Calculated properties

zircon (ZrSiO₄), point defect Y_Zr, charge 0, spin 1/2, about C1 symmetry, nucleus: O with 1 Si at 1.66 Å and 2 Zr at 2.22 to 2.29 Å, 2.32 Å from the atom with the most spin by HSE06 (remark: the defect's images may have set the spin's place; the sign means little, as η is near 1) → quadrupole coupling eQVzz/h of ¹⁷O 4.16 MHz, field-gradient asymmetry η 0.93